Calculated properties

wurtzite GaN in P63mc, Be on Ga's site next to O on N's site, charge 0, C3v symmetry; RPBE at r2SCAN's lattice; average distance between the defect Be atom and 3 neighboring N atoms: 1.745 Å; average distance between the defect O atom and 3 neighboring Ga atoms: 1.995 Å
hydrolysis of the Ge–Si bond in the SiGe cluster model Ge(GeH3)(SiH3)(OH)-SiH3 by H2O in aqueous solution, +3 explicit H2O, pure H2O, direct, no adduct; PBE0-D3(BJ)/SMD//B3LYP-D4 (remark: this method missed its lab check); relative Gibbs energy of the pre-reactive complex (25 °C, separated reactants as zero): 9.7 kJ mol⁻¹; activation free energy with respect to the isolated reactants at 25 °C (Ge–Si scission with Ge–O formation and H transfer): 161.6 kJ mol⁻¹; ΔG of the product complex vs. separated reactants (25 °C): 16.4 kJ mol⁻¹
O3 on hydroxylated β-Ga2O3(010) (5.8 terminal and 5.8 bridging OH per nm²), associative (non-dissociative) adsorption at 0.73 nm⁻²; RPBE-D3//r2SCAN+rVV10 (remark: not checked against measurements); E_ads (negative for stable adsorption): -0.21 eV
polar orthorhombic hafnium oxide in Pca21, hafnium monovacancy (V_Hf), M_tot = 0 μ_B at q = -2, M_tot = 1 μ_B at q = -3, metastable state at q = -3; r²SCAN (remark: one charge is never the lowest (negative U); from an extrapolated curve; such values missed their lab check); E_rel (q = -2, from the q = -3 geometry): 1.65 eV; E_rel (q = -3, from the q = -2 geometry): 4.26 eV
the gas-phase dissociative ionization e⁻ + SiH(OMe)2 → SiH(OMe)⁺ + OCH3 + 2 e⁻; CCSD(T)//ωB97X-D3(BJ) (remark: not checked against measurements); thermodynamic energy threshold E_thr at 0 K: 11.80 eV
cubic diamond (carbon), hydrogen at an interstitial site adjacent to a carbon interstitial (H_i–C_i), charge -1, Cs symmetry, local vibrational mode: the 3rd highest of 7 found about its light atoms, a bend or wag of H across its bond to C; PBEsol at r2SCAN's lattice; wave number within the harmonic approximation: 1738 cm^-1
Ti at the coincidence interface of Mo(110) with Ru(0001), one solute atom per 1.05 nm², matched at 15:16 surface cells, rotated by 24.7°, Ru strained by 3% and 0.9%; RPBE (remark: not checked against measurements; an idealized interface, with no sites tried inside the Ru); minimum segregation energy over all sites, relative to a substitutional site in bulk Mo (negative if bound): -0.07 eV
AlN(0001) with a mixed 3:1 NH2:NH3 termination, one group on every top Al atom, Mo(CO)6 adsorbed, supercell area 1.00 nm², p_gas = 10 Pa; transition-state theory on ωB97M-V//r2SCAN+rVV10 (remark: not checked against measurements; the polar slab has an unscreened field); log10 θ_mol,eq (fractional, non-reactive) at 250 °C: -8.6
anatase-phase TiO2, (001) thin film, 0% in-plane biaxial strain, I41/amd, ideal anatase cell setting with a ≤ b; LDA (remark: the same calculation in PBEsol on the r2SCAN+rVV10 structure missed its lab check); clamped-ion permittivity ε_∞,a: 6.90; optical dielectric constant along the b axis: 6.90; optical dielectric constant along the c axis: 6.28
amorphous SiO2 with 4.1 OH per nm², etch step (*O)2SiF2 + CF4(g) → (*O)SiF3 + *OCF3 (CF4 breaking the Si-O back bond; once the site has reacted with 1 HF), at the Si that starts bonded to F at 1.57, F at 1.58, O at 1.60 and O at 1.61 Å, whose 1.61 Å bond breaks, 1.45 nm² cell; transition-state theory on r2SCAN+rVV10 (remark: this method missed its lab check on barriers; one patch of a glass that a learned potential made; one site of one small amorphous model; the surface is metastable, as it has a lower form); log₁₀[r(1 Torr, 25 °C)/s⁻¹] for reaction from the gas phase (r per free site): -42.4; log₁₀[r(1 Torr, 250 °C)/s⁻¹] for reaction from the gas phase (r per free site): -23.5; log₁₀[r(1 Torr, 600 °C)/s⁻¹] for reaction from the gas phase (r per free site): -13.2; log10 of the forward rate constant (s⁻¹) at 25 °C, starting from the adsorbed reactant: -37.2; log10 of the forward rate constant (s⁻¹) at 250 °C, starting from the adsorbed reactant: -16.2; log10 of the forward rate constant (s⁻¹) at 600 °C, starting from the adsorbed reactant: -5.1
hydrogen transfer from adsorbed CHNH2 to the Si-terminated (10-11) surface of hexagonal MoSi2 to form adsorbed CHNH; rev-vdW-DF2 (remark: this method missed its lab check); forward activation barrier from the adsorbed reactant: 0.96 eV
NEt3 adsorbed on amorphous Si2N2O with 1.7 NH2, 3.4 OH and 3.4 NH per nm², associative (non-dissociative) adsorption at 0.85 nm⁻²; HSE06-D3//r2SCAN+rVV10 (remark: not checked against measurements; one small patch, and a learned potential made the glass; the surface is metastable, as it has a lower form); E_ads (negative for stable adsorption): -0.88 eV